Formula & Symmetry & Functional & Remark & Result \\
\hline
Zn$_{4}$La$_{5}$Ge & P4/mmm & r²SCAN & - & wavelength (dip in reflectance) 720 nm; reflectance (dip in reflectance) 57 % \\
AuPS2 & Pm & r2SCAN+rVV10 & - & electron mass (along b) 0.17 m_e; electron mass (at 3° from the normal to the bc plane) 0.78 m_e; electron mass (at 3° from c) 1.1 m_e \\
Fe$_{2}$MgO$_{5}$ & Cmcm & r2SCAN+U & - & hole mass (along a) 0.89 m_e; hole mass (along c) 1.9 m_e; hole mass (along b) 5.0 m_e \\
PuRb$_{5}$O$_{6}$ & C2/m & r²SCAN & - & magnetisation 0.048 T \\
Ga$_{3}$PtMg$_{2}$ & P6$_{3}$/mmc & r²SCAN & - & mean Bader charge (Mg) 1.61 e; mean Bader charge (Pt) -2.06 e; mean Bader charge (Ga) -0.39 e \\
ZrMg$_{7}$ & Fm$\bar{3}$m & r²SCAN & - & log moment slope with log volume 1.11; hydrostatic bulk modulus 46.2 GPa \\
MoNb$_{2}$Mg$_{2}$O$_{8}$ & C2/c & r2SCAN+U shifted to the HSE06 gap & - & calculated onset above band gap 0.07 eV; onset of direct absorption at 10 per μm 1.59 eV; direct absorption at 589 nm 26 per μm; efficiency of an ideal solar cell 0.5 μm thick by direct absorption 29.4 % \\
ZrCoRhZn & F-43m & r²SCAN & - & bulk modulus 157 GPa \\
Ti$_{2}$Ga$_{2}$La$_{8}$O$_{19}$ & Pm & r2SCAN shifted to the HSE06 gap & - & refractive index at 589 nm (at 29° from a) 2.00; refractive index at 589 nm (along b) 2.01; refractive index at 589 nm (at 28° from c) 2.01 \\
Na3VOS3 & Pnma & r²SCAN & - & electron density of states mass 7.9 m_e; effective density of conduction states at 300 K 5.6e+20 per cm³; distance to the next conduction band 0.00 eV; hole mass 4.6 m_e; hole density of states mass 4.0 m_e; effective density of valence states at 300 K 2e+20 per cm³ \\
CrCuSrTe$_{3}$ & Cmcm & r2SCAN + spin-orbit coupling & - & orbital moments (spins along b, Cu) 0.000 μB; orbital moments (spins along b, Cr) 0.031 μB; orbital moments (spins along a, Cu) -0.002 μB; orbital moments (spins along a, Cr) 0.020 μB \\
AlLu$_{3}$O$_{6}$ & Cmc2$_{1}$ & HSE & - & calculated band gap 5.79 eV \\
Lu(CO$_{3}$)(OH) & P2$_{1}$2$_{1}$2$_{1}$ & r²SCAN & - & quadrupole coupling size (H) 0.286 MHz; highest NQR line (H) 0.217 MHz; field gradient Vzz (C) 3.04 ×10²¹ V/m²; field gradient's asymmetry (C) 0.10 \\
RhBa$_{2}$C$_{2}$ & P$\bar{3}$m1 & r²SCAN & - & absorption of a small sphere in water (400 to 700 nm) 16 μm²/μm³; absorption of a small sphere in water (700 to 1350 nm) 7.0 μm²/μm³ \\
TaBi$_{2}$YO$_{7}$ & Imma & r²SCAN & - & energy above hull 76 meV/atom; cohesive energy 5.77 eV/atom; density 8.43 g/cm³; formation energy with spin-orbit coupling -2.355 eV/atom \\
Rh$_{4}$Ca$_{2}$Sb$_{3}$As & P$\bar{4}$m2 & r²SCAN & - & absorption of a small sphere in water (400 to 700 nm) 26 μm²/μm³; absorption of a small sphere in water (700 to 1350 nm) 6.6 μm²/μm³ \\
CdRuY$_{4}$ & F$\bar{4}$3m & r²SCAN & - & mean Bader charge (Y) 1.10 e; mean Bader charge (Ru) -2.83 e; mean Bader charge (Cd) -1.50 e \\
LiV3O6(TeO3)2 & P-1 & r²SCAN & - & energy of formation -2.03 eV per atom \\
AgLaAs$_{2}$ & Pbcm & r²SCAN & - & bulk modulus 73 GPa \\
La2NiPdN & P4/mmm & r²SCAN & - & shear modulus 34.4 GPa; Young's modulus 93.0 GPa; Poisson ratio 0.35; density 7.67 g/cm³; hydrostatic bulk modulus 103 GPa; universal anisotropy index 0.74 \\
Hf2FeAl3 & R-3m & r²SCAN & metallic, and in good metals electrons carry most of the heat & bulk over shear modulus 1.33; longitudinal sound speed 5.64 km/s; transverse sound speed 3.46 km/s; mean sound speed 3.82 km/s; Debye temperature 447 K; minimum lattice thermal conductivity 1.1 W/(m K) \\
RhY$_{2}$ & Pnma & r²SCAN & - & states at the Fermi level 0.93 per eV per atom \\
PmLiS$_{2}$ & R$\bar{3}$m & r²SCAN & - & electrons per atom (filled shells, Pm 5d) 1.8; electrons per atom (filled shells, S 3p) 4.9; band centre from the valence band top (filled shells, S 3p) -1.67 eV \\
Lu2CoGa8 & P4/mmm & r²SCAN & - & width of hyperbolic range 0.00 eV; mean interband ε2 from 800 to 2500 nm 38 \\